{"compound": "low-cristobalite SiO2(101) with 4.9 NH2 per square nanometre", "system": "etch step (*O)3SiF + HCl(g) → (*O)2SiClF + *OH (HCl breaking the Si-O back bond), 1.63 nm² supercell", "method": "r2SCAN+rVV10", "remark": "not checked against measurements; a proton is already shared or passed in the adsorbed state; the surface is metastable, as it has a lower form", "adsorption energy before reaction (negative if bound) [eV]": -0.72}